First-principles data

* KMg4P3 (R-3m): r2SCAN+D3(BJ) ΔEf -0.80 eV atom⁻¹
* Ti2Hf2CN (Pm, #6): hybrid DFT (HSE06) (remark: doubtful: it includes the strain energy of another functional's geometry) ΔEf -1.01 eV atom⁻¹
* LaRhGe (P4/nmm): DFT (r2SCAN) ΔEf -0.93 eV atom⁻¹
* intermetallic Mn2Fe7 (P-31m, #162): DFT (LDA) (remark: not the ground state; doubtful: it includes the strain energy of another functional's geometry) ΔEf -0.08 eV atom⁻¹
* TiNbP2 (titanium niobium phosphide) (P-3m1, #164): PBEsol+SOC ΔEf -1.08 eV atom⁻¹
* HfNiP (hafnium nickel phosphide) (P-6m2, #187): MACE-MPA-0 (machine-learned potential) ΔEf -1.09 eV atom⁻¹
* LuAlO3 (P21/m): TPSS (remark: doubtful: it includes the strain energy of another functional's geometry) ΔEf -3.38 eV atom⁻¹
* Y3CuO6 (yttrium copper oxide) (P-1, #2): DFT-PBEsol ΔEf -2.92 eV atom⁻¹